Simulation summary

Q: What does LDA (VWN) give for Pt2Mo-type Ni₂V (Immm) (+3% axial strain in the [001] direction)?
A: The mean density of states in a window of roughly ±0.2 eV centred on EF is 0.869 states/eV per atom and the ⟨vF⟩ is 3.342 10⁵ m/s.

Q: What does PBEsol give for Cu₂ScNaCl₆ (R3̄)?
A: The Hill-averaged shear modulus GH is 9.24 GPa, the VRH-averaged elastic modulus E is 24.64 GPa, the ω_max(Γ) of the simulation cell is 314.5 cm⁻¹, the Poisson's ratio (Hill) is 0.334, the longitudinal sound speed in the polycrystalline material is 3.506 km/s and the shear sound speed (polycrystalline) is 1.751 km/s.